First-principles data

[r2SCAN meta-GGA] monoclinic Rb4CaO3 in Cc: K_0 = 34 GPa
[r2SCAN meta-GGA] orthorhombic ScVCoB6 in Pbam: K_0 = 256 GPa
[r2SCAN+U+rVV10] V2IClF4 in Pmma: K_0 = 34 GPa
[r2SCAN meta-GGA] Be5Si2N6 in Pmm2: K_0 = 239 GPa
[r2SCAN+rVV10] tetragonal ZrNb2WO4(AsO4)4 in P4: K_0 = 69 GPa
[r2SCAN meta-GGA] orthorhombic YScSe3 in Pnma: K_0 = 67 GPa
[r2SCAN meta-GGA] Bi3Co3O11 in Pn-3: K_0 = 178 GPa
[r2SCAN+rVV10] triclinic In2Te4S in P-1: K_0 = 19 GPa
[r2SCAN meta-GGA] monoclinic CsRbHf6O13 in Cm: K_0 = 119 GPa
[DFT (PBEsol)] Ti3Cr4C7 in R-3m: K_0 = 318 GPa
[r2SCAN meta-GGA] Zn4Sn3O10 in C2/m: K_0 = 153 GPa
[r2SCAN meta-GGA] cubic Sc3Se4 in Pm-3m: K_0 = 81 GPa
[r2SCAN+rVV10] monoclinic HgH2PO4 in P2_1/c: K_0 = 28 GPa
[r2SCAN+rVV10] rhombohedral Hg5Se4S in R3m: K_0 = 55 GPa
[r2SCAN+rVV10] tetragonal CdAs2 in P4_12_12: K_0 = 53 GPa
[r2SCAN meta-GGA] monoclinic LiAlSi7As2 in C2/m: K_0 = 66 GPa
[r2SCAN meta-GGA] tetragonal HgZn3Se4 in I-42m: K_0 = 61 GPa
[r2SCAN meta-GGA] orthorhombic LaBiO2Te in Cmcm: K_0 = 74 GPa
[r2SCAN meta-GGA] monoclinic SrYNiH5 in P2_1/m: K_0 = 62 GPa
[r2SCAN meta-GGA] monoclinic HfZr2TiPt4 in Pm: K_0 = 184 GPa
[r2SCAN meta-GGA] cubic RuBe4Si in F-43m: K_0 = 198 GPa
[r2SCAN meta-GGA] monoclinic PtGa2O5 in C2/m: K_0 = 113 GPa
[DFT (PBEsol)] orthorhombic MnCoB2 in Pmn2_1: K_0 = 308 GPa
[DFT (PBEsol)] cubic Nb3Bi in Pm-3n: K_0 = 174 GPa